{"formula": "potassium cobalt oxide (KCoO2)", "sg": "P4/nmm, #129", "case": "(001) biaxial strain, ε = +1%", "xc": "DFT (r2SCAN)", "remark": "not the ground state; without LO-TO splitting", "maximum zone-center phonon frequency (no LO-TO splitting) [cm^-1]": 781}
{"formula": "TiNb2Mn3 intermetallic", "sg": "P4/mmm, #123", "xc": "DFT (r2SCAN)", "remark": "without LO-TO splitting", "maximum zone-center phonon frequency (no LO-TO splitting) [cm^-1]": 310}
{"formula": "Ag5Sn intermetallic", "sg": "P-62m, #189", "case": "(0001) biaxial strain, ε = -2%", "xc": "DFT (PBEsol)", "remark": "without LO-TO splitting", "maximum zone-center phonon frequency (no LO-TO splitting) [cm^-1]": 165}
{"formula": "ordered CsPbICl1.5Br0.5", "sg": "Amm2, #38", "case": "+5.4% shear deformation between [100] and [001]", "xc": "DFT (LDA)", "remark": "without LO-TO splitting", "maximum zone-center phonon frequency (no LO-TO splitting) [cm^-1]": 226}
{"formula": "Mg3PtPd2 intermetallic", "sg": "P4/mmm, #123", "xc": "DFT (PBEsol)", "remark": "without LO-TO splitting", "maximum zone-center phonon frequency (no LO-TO splitting) [cm^-1]": 313}
{"formula": "Cu4As", "sg": "I4/m", "xc": "hybrid DFT (HSE06)", "remark": "without LO-TO splitting", "maximum zone-center phonon frequency (no LO-TO splitting) [cm^-1]": 193}
{"formula": "niobium sulfide (Nb2S5)", "sg": "C2/c, #15", "xc": "DFT (r2SCAN)", "remark": "without LO-TO splitting", "maximum zone-center phonon frequency (no LO-TO splitting) [cm^-1]": 464}
{"formula": "mercury gallium sulfide (HgGaS2)", "sg": "I4/mcm, #140", "case": "in the InGaS2 lattice", "xc": "DFT (PBEsol)", "remark": "without LO-TO splitting", "maximum zone-center phonon frequency (no LO-TO splitting) [cm^-1]": 340}